We ran HISS on an As vacancy near the interface of HfO2 on In-terminated InAs(001) (5.0 Å into the InAs from interface 1, the upper cation-terminated (001) face of InAs against HfO2, at a site bonded to 4 In) (remark: one site in one model; one charge is only metastable; the defect moves or rebonds away from this site; not converged with the cell's size; the same calculation in HSE06 missed its lab check) and found that its transition level above valence band of InAs (-1/-3) is 1.23 eV and its transition level above valence band of InAs (-2/-3) is 1.12 eV.

When a V_O–H complex near the interface of Al2O3 with In-terminated InAs(001) (0.4 Å into the amorphous Al2O3 from interface 1, the upper cation-terminated (001) face of InAs against Al2O3) is calculated with HISS (remark: one site in one model; the passivant doesn't stay bonded at the defect; includes a wider rearrangement of the stack; its depth differs with its charge; the same calculation in HSE06 missed its lab check), the transition level above valence band of InAs (+3/+1) is 0.28 eV.